At the r2SCAN on HSE06 geometries level, a complex of a beryllium atom occupying a boron lattice site and the nitrogen vacancy in boron nitride (F-43m) (charge -1, spin 1/2, about Cs symmetry, nucleus: B with 4 N at 1.56 to 1.57 Å, 2.5 Å from the atom with the most spin) shows a ¹¹B quadrupolar coupling constant C_Q of -0.12 MHz and a Voronoi atomic spin population ρ of 0.012 electrons.